First-principles data

We ran a learned potential, quasi-harmonic to first order, on a structure that the potential relaxed and DFT didn't on Cu2Hg in Fd-3m, No. 227 and found that its direction-averaged linear CTE at 300 K (MLIP) is 22.5 ppm/K, its Grüneisen parameter γ at 300 K (MLIP) is 2.70, its MLIP-predicted isochoric thermal pressure coefficient at 300 K is 7.42 MPa/K, its a-axis CTE at 300 K (MLIP) is 22.5 ppm/K, its linear thermal expansion coefficient along the b axis at 300 K from a machine-learned potential is 22.5 ppm/K and its axial thermal expansivity (1/c)(dc/dT) at 300 K from an ML potential is 22.5 ppm/K.
When Y4Cr2TaSbO14 in C2/m is calculated with a learned potential, quasi-harmonic to first order, on a structure that the potential relaxed and DFT didn't, the direction-averaged linear CTE at 300 K (MLIP) is 7.8 ppm/K, the MLIP-predicted mean CLTE, 300 K to 1000 K is 9.1 ppm/K, the Grüneisen parameter γ at 300 K (MLIP) is 1.74 and the MLIP-predicted isochoric thermal pressure coefficient at 300 K is 4.56 MPa/K.
We ran a learned potential, quasi-harmonic to first order, on a structure that the potential relaxed and DFT didn't on BeGa2O4 in I-42d, No. 122 and found that its direction-averaged linear CTE at 300 K (MLIP) is 2.4 ppm/K, its MLIP-predicted mean CLTE, 300 K to 1000 K is 4.3 ppm/K, its Grüneisen parameter γ at 300 K (MLIP) is 0.40, its MLIP-predicted isochoric thermal pressure coefficient at 300 K is 1.10 MPa/K, its a-axis CTE at 300 K (MLIP) is 2.3 ppm/K and its linear thermal expansion coefficient along the b axis at 300 K from a machine-learned potential is 2.3 ppm/K.